SrCuO2(O2) (P-1, no. 2) / r2SCAN, with a whole hole / full-core-hole (FCH) O 1s photoabsorption cross section at the lowest-energy peak: 0.327 Mb / O K-edge first-peak energy with a full core hole: 528.6 eV / O K-edge energy at the first inflection point (full core hole): 527.3 eV / O K-edge XANES main peak position with a full core hole: 537.0 eV
Gd3AlO (Pm-3m, no. 221) / r2SCAN, with a whole hole / full-core-hole (FCH) O 1s photoabsorption cross section at the lowest-energy peak: 0.758 Mb
BaY2NiO5 (Immm, no. 71) / r2SCAN, with a whole hole / full-core-hole (FCH) O 1s photoabsorption cross section at the lowest-energy peak: 1.195 Mb / O K-edge first-peak energy with a full core hole: 534.99 eV / O K-edge energy at the first inflection point (full core hole): 530.4 eV / O K-edge XANES main peak position with a full core hole: 535.0 eV
yttrium francisite (YCu3O2(SeO3)2Cl) / r2SCAN, with a whole hole / full-core-hole (FCH) O 1s photoabsorption cross section at the lowest-energy peak: 0.188 Mb / O K-edge first-peak energy with a full core hole: 529.63 eV / O K-edge energy at the first inflection point (full core hole): 530.9 eV / O K-edge XANES main peak position with a full core hole: 532.5 eV
La2Cu2O5 (Pbam) / r2SCAN, with a whole hole / full-core-hole (FCH) O 1s photoabsorption cross section at the lowest-energy peak: 0.327 Mb / O K-edge first-peak energy with a full core hole: 529.7 eV / O K-edge energy at the first inflection point (full core hole): 529.0 eV / O K-edge XANES main peak position with a full core hole: 535.4 eV
MnGaO3F (Imma) / r2SCAN, with a whole hole / full-core-hole (FCH) O 1s photoabsorption cross section at the lowest-energy peak: 0.726 Mb / O K-edge first-peak energy with a full core hole: 529.91 eV / O K-edge energy at the first inflection point (full core hole): 529.4 eV / O K-edge XANES main peak position with a full core hole: 542.6 eV
CuNbO3F (P-1, no. 2) / r2SCAN, with a whole hole / full-core-hole (FCH) O 1s photoabsorption cross section at the lowest-energy peak: 0.901 Mb / O K-edge first-peak energy with a full core hole: 531.06 eV / O K-edge energy at the first inflection point (full core hole): 530.4 eV / O K-edge XANES main peak position with a full core hole: 534.8 eV
crednerite CuMnO2 / r2SCAN, with a whole hole / full-core-hole (FCH) O 1s photoabsorption cross section at the lowest-energy peak: 0.959 Mb / O K-edge first-peak energy with a full core hole: 532.85 eV / O K-edge energy at the first inflection point (full core hole): 530.2 eV / O K-edge XANES main peak position with a full core hole: 541.2 eV
cobalt aluminate spinel / r2SCAN, with a whole hole / full-core-hole (FCH) O 1s photoabsorption cross section at the lowest-energy peak: 1.642 Mb / O K-edge first-peak energy with a full core hole: 538.97 eV / O K-edge energy at the first inflection point (full core hole): 531.9 eV / O K-edge XANES main peak position with a full core hole: 539.0 eV